DFT results

At the r2SCAN+rVV10 level, monoclinic PO2 in P21/m shows a B_0 of 38 GPa.

According to r2SCAN+U, CuMoO4 in Cmcm has a B_0 of 75 GPa. Experiment gives CuMoO4 (γ, P-1) a bulk modulus of 68 GPa (powder, third-order Birch-Murnaghan fit, B0' = 3.1, high-pressure XRD).

According to r2SCAN, Ti3VRu8Ge3Si in Pm-3m has a B_0 of 252 GPa.

According to r2SCAN, cubic Er4MgMn in F-43m has a B_0 of 46 GPa.